Simulation summary

Fe<sub>4</sub>Ni<sub>11</sub>S<sub>16</sub> (P3m1)
functional: r2SCAN
density: 5.05 g/cm³
energy relative to competing phases: 22 meV/atom
atomization energy per atom: 4.26 eV/atom
DOS at E<sub>F</sub>: 0.34 per eV per atom

MnSrO<sub>2</sub> (I-42d)
functional: r²SCAN+U
density: 4.73 g/cm³